formula, case, functional, remark, shortest bond length O-Zr [Å], longest bond length O-Zr [Å], bond length O-Si (to the adsorbate) [Å]
"hydroxylated monoclinic ZrO2(-111), with 4.5 bridging OH per nm²", "surface O atom (bonded to 3 Zr, and to Si of the adsorbate; 1.1 Å below the adsorbate-free surface's top heavy atom) beside intact adsorbed SiH2(NHtBu)2, coverage 0.75 per nm²", r2SCAN+rVV10, a bond of the surface opens, 2.18, 2.46, 1.71